Simulation summary

At the DFT-PBEsol level, a kink in the [1-11]-directed step bounding the (110) terrace of ruthenium aluminide (Pm-3m) (non-reconstructed vicinal (10 7 -2), kinks 12.0 Å apart, terraces 8.9 Å wide, Al-poor kink (ΔN_Al = −0.5 vs. crystal plus terraces), averaged over Ru sites with CN = 12 (cutoff 3.09 Å)) shows an outward displacement from the bulk position normal to the vicinal surface of 0.12 Å, a mean signed deviation of bond lengths from their bulk values of 0.4 % and a mean energy of the filled d states (EF set to zero) of -2.12 eV.
At the r²SCAN on r²SCAN+rVV10 geometries level, an I atom (in H2ISi; bonded to Si) of reacted SiH2I2 (split into ClH2ISi (with Cl from the slab, with no bond to the surface) and I (on Ge)) on dimerized (100) surface of Si0.5Ge0.5 with (2×1) periodicity and one chlorine atom adsorbed on each dimer atom (surface coverage 0.82 nm⁻²) (remark: one random arrangement of the alloy; other products may be lower) shows a Bader effective charge of iodine in the ground state of -0.56 e, a QTAIM charge of I in the presence of the core hole, including the hole's charge of 0.14 e and an adsorbate Bader electron gain in the core-hole state (overstates charge transfer) of 0.23.